According to LAK with a full core hole on r²SCAN geometries, a hydroxyl's O at interstitial H (charge +1) in amorphous In-Ga-Zn-O (In:Ga:Zn = 1:1:4) (remark: such values missed their lab check; a learned potential made the glass; most sites include a lasting rearrangement of the glass) has a 1σ spread in the O K-edge centroid shift across 23 sites of 0.23 eV, an O K-edge absorption centroid shift relative to the same atom without the defect, averaged over the 4 sites coordinated by 1 Ga and 2 Zn of 0.98 eV, an O K-edge absorption centroid shift relative to the same atom without the defect, averaged over the 6 sites coordinated by 1 In and 2 Zn of 1.09 eV and an O K-edge NEXAFS centroid shift from the defect-free reference at the same atom, averaged over 5 sites with 3 Zn nearest neighbors of 0.79 eV.
According to r²SCAN with half a core hole, a hydroxyl's O at interstitial H (charge +1) in amorphous In-Ga-Zn-O (In:Ga:Zn = 2:1:2) (remark: such values missed their lab check; a learned potential made the glass; some sites aren't minima in HSE06; some sites include a lasting rearrangement of the glass) has a 1σ spread in the O K-edge centroid shift across 28 sites of 0.24 eV, an O K-edge NEXAFS centroid shift from the defect-free reference at the same atom, averaged over 4 sites with 2 In nearest neighbors of 1.44 eV, an O K-edge absorption centroid shift relative to the same atom without the defect, averaged over the 3 sites coordinated by 2 In and 1 Ga of 1.59 eV, an O K-edge absorption centroid shift relative to the same atom without the defect, averaged over the 6 sites coordinated by 2 In and 1 Zn of 1.63 eV, an O K-edge absorption centroid shift relative to the same atom without the defect, averaged over the 4 sites coordinated by 1 In and 1 Zn of 1.37 eV and an O K-edge absorption centroid shift relative to the same atom without the defect, averaged over the 4 sites coordinated by 1 In and 2 Zn of 1.21 eV.
At the LAK with a full core hole on r²SCAN geometries level, the O atom (of those within 4 Å) whose 1s level changes most at an O vacancy (charge 0) in amorphous In-Ga-Zn-O (In:Ga:Zn = 1:2:1) (remark: such values missed their lab check; a learned potential made the glass; some sites include a lasting rearrangement of the glass) shows a 1σ spread in the O K-edge centroid shift across 32 sites of 0.20 eV, an O K-edge absorption centroid shift relative to the same atom without the defect, averaged over the 7 sites coordinated by 2 Ga and 1 Zn of -0.06 eV, an O K-edge absorption centroid shift relative to the same atom without the defect, averaged over the 3 sites coordinated by 2 In and 1 Ga of -0.01 eV, an O K-edge absorption centroid shift relative to the same atom without the defect, averaged over the 4 sites coordinated by 1 In and 2 Ga of -0.04 eV, a per-atom defect-induced shift of the O K-edge centroid, averaged over the 9 O sites coordinated by 1 In, 1 Ga and 1 Zn of 0.14 eV and a per-atom defect-induced shift of the O K-edge centroid, averaged over the 3 O sites coordinated by 1 In, 1 Ga and 2 Zn of -0.23 eV.